rock-salt CrN(110) surface, 7.2 Å thick by GGA-PBEsol (remark: not the ground state; doubtful) -> nearest-neighbor distance averaged over all atoms 1.916 angstrom, film thickness (nucleus to nucleus) 5.838 angstrom, closest atom–atom distance 1.864 angstrom
Ag3Mg, (111)-cut slab, thickness ≈ 9 Å, Cd substituted for the outermost Ag by GGA-PBEsol -> nearest-neighbor distance averaged over all atoms 2.860 angstrom, separation of the outermost nuclei along the surface normal 7.501 angstrom, nearest-neighbour separation between a substitutional atom and the host film 2.891 angstrom
B-Ta2O5 in C2/c, (001) surface, 5.4 Å film by r²SCAN -> nearest-neighbor distance averaged over all atoms 1.829 angstrom, film thickness (nucleus to nucleus) 5.205 angstrom, closest atom–atom distance 1.737 angstrom
MoGe(001) surface in P213, 7.4 Å thick by GGA-PBEsol -> nearest-neighbor distance averaged over all atoms 2.509 angstrom, film thickness (nucleus to nucleus) 6.109 angstrom, closest atom–atom distance 2.469 angstrom
Nb3WSi8 in Immm, (010) surface, 12.2 Å film by GGA-PBE -> nearest-neighbor distance averaged over all atoms 2.580 angstrom, film thickness (nucleus to nucleus) 10.52 angstrom, closest atom–atom distance 2.524 angstrom
BiBaLi(10-10) surface in P-62m, 7.3 Å thick by GGA-PBE -> nearest-neighbor distance averaged over all atoms 3.201 angstrom, film thickness (nucleus to nucleus) 6.103 angstrom, closest atom–atom distance 2.933 angstrom
Al3As2Sb(010) surface in Imm2, 12.5 Å thick by GGA-PBE -> nearest-neighbor distance averaged over all atoms 2.509 angstrom, film thickness (nucleus to nucleus) 10.92 angstrom, closest atom–atom distance 2.474 angstrom
Al2Si2O7(001) surface in C2/c, 8.8 Å thick by r²SCAN -> nearest-neighbor distance averaged over all atoms 1.633 angstrom, film thickness (nucleus to nucleus) 7.147 angstrom, closest atom–atom distance 1.586 angstrom
Ti2AlC MAX phase in P63/mmc, (10-10) surface, 8.0 Å film by GGA-PBE -> nearest-neighbor distance averaged over all atoms 2.246 angstrom, film thickness (nucleus to nucleus) 6.894 angstrom, closest atom–atom distance 2.043 angstrom
C40 NbSi2 in P6222, (0001) surface, 4.4 Å film by GGA-PBEsol -> nearest-neighbor distance averaged over all atoms 2.543 angstrom, film thickness (nucleus to nucleus) 2.327 angstrom, closest atom–atom distance 2.543 angstrom
CuNiCoMo(100) surface in I-4m2, 5.4 Å thick by GGA-PBE -> nearest-neighbor distance averaged over all atoms 2.474 angstrom, film thickness (nucleus to nucleus) 3.599 angstrom, closest atom–atom distance 2.424 angstrom
CuGaSSe in P3m1, (11-20) surface, 5.9 Å film by GGA-PBE -> nearest-neighbor distance averaged over all atoms 2.339 angstrom, film thickness (nucleus to nucleus) 4.646 angstrom, closest atom–atom distance 2.282 angstrom
GaAlNAs in R3m, (11-20) surface, 7.1 Å film by r²SCAN -> nearest-neighbor distance averaged over all atoms 2.001 angstrom, film thickness (nucleus to nucleus) 6.575 angstrom, closest atom–atom distance 1.808 angstrom
BaClBr(100) surface in P4/nmm, 12.3 Å thick by GGA-PBE -> nearest-neighbor distance averaged over all atoms 3.109 angstrom, film thickness (nucleus to nucleus) 12.15 angstrom, closest atom–atom distance 2.948 angstrom
SrPbCuO3 in Imm2, (100) surface, 5.3 Å film by GGA-PBEsol -> nearest-neighbor distance averaged over all atoms 2.071 angstrom, film thickness (nucleus to nucleus) 3.486 angstrom, closest atom–atom distance 1.941 angstrom
Ge3C(11-20) surface in P3m1, 3.6 Å thick by GGA-PBEsol -> nearest-neighbor distance averaged over all atoms 2.067 angstrom, film thickness (nucleus to nucleus) 2.982 angstrom, closest atom–atom distance 1.847 angstrom